Computed values

Formula	Case	Theory	Remark	Result
amorphous SiO2 with 4.1 OH per nm²	reaction [C2F3O2]* + MoCl5 → Cl* + [C2F3O2]MoCl4 at a full inhibitor layer of CF3COOH (bound by CF3COOH + OH* → C2O2F3* + H2O; 3.4 per nm²), less one molecule per cell,, 1.45 nm² cell, gas at 10 Pa	transition-state theory on HSE06-D3(BJ)//r2SCAN+rVV10	not checked against measurements; one patch of a glass that a learned potential made; the slab has a lower form; with estimated vibrations	log10 of the rate constant from the adsorbed state in s⁻¹ at 400 °C -3.7
non-crystalline Al2O3 with 7.2 surface OH groups per square nanometer	reaction O-[C3H9Si]* + GaMe3 → O-GaMe2* + [C3H9Si]Me (GaMe3 = trimethylgallium) at a full inhibitor layer of (dimethylamino)trimethylsilane (bound by SiMe3(NMe2) + H* → SiC3H9* + C2H7N; 2.7 per nm²), 1.11 nm² periodic slab, gas held at 10 Pa	transition-state theory on ωB97M-V//r2SCAN+rVV10	not checked against measurements; one patch of a glass that a learned potential made; the slab has a lower form; with estimated vibrations	log10 of the rate constant from the adsorbed state in s⁻¹ at 250 °C -6.5
amorphous Si3N4, surface groups: 4.3 NH2/nm² + 4.3 NH/nm²	reaction [C4H11N]* + MoO2Cl2 → [C4H11N]·MoO2Cl2 at a full inhibitor layer of butylamine (bound by BuNH2 → C4H11N*; 1.7 per nm²), less one molecule per cell,, 1.16 nm² periodic slab, gas held at 10 Pa	transition-state theory on rev-vdW-DF2//r2SCAN+rVV10	not checked against measurements; its edge-sharing tetrahedra may be unusually reactive; one patch of a glass that a learned potential made; the reference layer relaxed to a lower form; the slab has a lower form; with estimated vibrations	log10 of the rate constant from the adsorbed state in s⁻¹ at 400 °C -1.2
amorphous HfO2 with 6.7 OH per nm²	reaction [C4H10O3P]H* + MoCl5 → [C4H10O3P]MoCl4* + HCl at a full inhibitor layer of butylphosphonic acid (bound by BuPO3H2 + OH* → PC4H10O3* + H2O; 3.3 per nm²), 1.19 nm² cell, gas at 10 Pa	transition-state theory on HSE06-D3(BJ)//r2SCAN+rVV10	not checked against measurements; an unconfirmed saddle; one patch of a glass that a learned potential made; with estimated vibrations	log10 of the rate constant from the adsorbed state in s⁻¹ at 400 °C 5.8